Calculated properties

1. CaCu2SiS4 (space group #121): PBEsol+D3+SOC calculated E_gap 1.71 eV
2. CsCl-type RhIn (space group Pm-3m), -1.6% biaxial strain in the (110) plane: DFT (r2SCAN) calculated E_gap 0.00 eV